Computed values

α-quartz SiO2 (space group P3221), vacancy of O next to a vacancy of Si, net spin 1 μB at charge -1 and 0 μB at charge -2 / HSE06 (remark: it has rearranged away from the named sites; the carrier changes its orbital on the way; such barriers missed their lab check, and real ones can be far lower) / classical capture barrier from the configuration-coordinate curves (electron capture at charge -1): 1.05 eV / Marcus capture barrier (electron capture at charge -1): 1.07 eV / Marcus capture barrier (hole capture at charge -2): 1.25 eV
monoclinic HfO2, boron interstitial defect (B_i), net magnetization 0 μB (q = +3), 1 μB (q = +2), metastable geometry for q = +3 / HSE06 (remark: one charge is never the lowest (negative U); from an extrapolated curve; such barriers missed their lab check, and real ones can be far lower) / classical capture barrier from the configuration-coordinate curves (electron capture at charge +3): 0.00 eV / Marcus capture barrier (electron capture at charge +3): 0.01 eV